Computed values

Au2HgS2 in C2/m, #12 | r2SCAN+rVV10 | magnetic moment per atom: 0.00 μB per atom
O4Tl3V in P6_3, #173 | GGA-PBE | magnetic moment per atom: 0.00 μB per atom
CoK3MnS3 in Pm, #6 | r²SCAN | magnetic moment per atom: 0.35 μB per atom
Cl4La2MnO2 in P-4m2, #115 | r2SCAN+rVV10 | magnetic moment per atom: 0.00 μB per atom
Mn2NiBe3 in P63/mmc | GGA-PBE | magnetic moment per atom: 0.00 μB per atom
AuGaP2S6 in R3 | r²SCAN | magnetic moment per atom: 0.00 μB per atom
FO5RbRu2 in Cm, #8 | r2SCAN+rVV10 | magnetic moment per atom: 0.00 μB per atom
Mo2O3 in Ia-3, #206 | r2SCAN+U | magnetic moment per atom: 0.00 μB per atom
Pt2Sr in P6/mmm, #191 | GGA-PBE | magnetic moment per atom: 0.00 μB per atom
Al2C3N6 in Cmmm, #65 | GGA-PBE | magnetic moment per atom: 0.00 μB per atom
BaLaGaHfO6 in I-4 | r²SCAN | magnetic moment per atom: 0.00 μB per atom
InLiMgPb3 in C2, #5 | r²SCAN | magnetic moment per atom: 0.00 μB per atom
CrFSrTe in P4/nmm, #129 | r²SCAN | magnetic moment per atom: 0.00 μB per atom
Bi3Li5MgYb in I4mm, #107 | r²SCAN (remark: the magnetic order is undecided) | magnetic moment per atom: 0.02 μB per atom
AlNO2Sn in Cc, #9 | GGA-PBE | magnetic moment per atom: 0.00 μB per atom
LiRhSnTh in F-43m, #216 | r²SCAN | magnetic moment per atom: 0.00 μB per atom